zinc-doped Hf0.5Zr0.5O2 in the polar Pca2_1 phase, Zn on 3.12% of cation sites with compensating V_O on 1.56% of O sites, (111) film at 0% biaxial strain, one quasi-random Zr16Hf15ZnO63 cell, single domain, axis 1 the long one and 3 along the polarization as counted from fluorite; r2SCAN meta-GGA (remark: not checked against measurements); elastic stiffness coefficient c44 (Voigt notation) 83 GPa; elastic stiffness coefficient c55 (Voigt notation) 78 GPa; elastic stiffness coefficient c66 (Voigt notation) 115 GPa
Pca2_1 Hf0.5Zr0.5O2:(La,Ga) with 6.25% La and 6.25% Ga on the cation sublattice and 3.12% charge-compensating V_O on the O sublattice, stress-free, one quasi-random Hf14Zr14La2Ga2O62 cell, single domain, axis 1 the long one and 3 along the polarization as counted from fluorite; DFT-LDA (remark: not checked against measurements); elastic stiffness coefficient c44 (Voigt notation) 80 GPa; elastic stiffness coefficient c55 (Voigt notation) 76 GPa; elastic stiffness coefficient c66 (Voigt notation) 104 GPa
polar orthorhombic (Pca21) Hf0.5Zr0.5O2 with Ge on 6.25% of the cation sites, (111) film at -1% biaxial strain, one quasi-random Hf15Zr15Ge2O64 cell, single domain, axis 1 the long one and 3 along the polarization as counted from fluorite; DFT-LDA (remark: not checked against measurements); elastic stiffness coefficient c44 (Voigt notation) 86 GPa; elastic stiffness coefficient c55 (Voigt notation) 86 GPa; elastic stiffness coefficient c66 (Voigt notation) 126 GPa
gadolinium-doped HfO2 in the polar Pca2_1 phase, Gd on 12.5% of cation sites with compensating V_O on 3.12% of O sites, (111) film at -2% biaxial strain, one quasi-random Hf28Gd4O62 cell, single domain, axis 1 the long one and 3 along the polarization as counted from fluorite; DFT (PBEsol) (remark: not checked against measurements); elastic stiffness coefficient c44 (Voigt notation) 77 GPa; elastic stiffness coefficient c55 (Voigt notation) 74 GPa; elastic stiffness coefficient c66 (Voigt notation) 104 GPa
cation-codoped polar orthorhombic Hf0.5Zr0.5O2 containing Al (3.12% of cation sites) and Ta (3.12% of cation sites), stress-free, one quasi-random Hf15Zr15AlTaO64 cell, single domain, axis 1 the long one and 3 along the polarization as counted from fluorite; DFT-LDA (remark: not checked against measurements); elastic stiffness coefficient c44 (Voigt notation) 88 GPa; elastic stiffness coefficient c55 (Voigt notation) 93 GPa; elastic stiffness coefficient c66 (Voigt notation) 130 GPa
polar orthorhombic (Pca21) HfO2, (011) film at -3% biaxial strain, single domain, axis 1 the long one and 3 along the polarization as counted from fluorite; r2SCAN meta-GGA (remark: not checked against measurements); elastic stiffness coefficient c44 (Voigt notation) 93 GPa; elastic stiffness coefficient c55 (Voigt notation) 107 GPa; elastic stiffness coefficient c66 (Voigt notation) 154 GPa
lanthanum-doped Hf0.5Zr0.5O2 in the polar Pca2_1 phase, La on 12.5% of cation sites with compensating V_O on 3.12% of O sites, (111) film at 0% biaxial strain, one quasi-random Hf14Zr14La4O62 cell, single domain, axis 1 the long one and 3 along the polarization as counted from fluorite; DFT (PBEsol) (remark: not checked against measurements); elastic stiffness coefficient c44 (Voigt notation) 67 GPa; elastic stiffness coefficient c55 (Voigt notation) 58 GPa; elastic stiffness coefficient c66 (Voigt notation) 74 GPa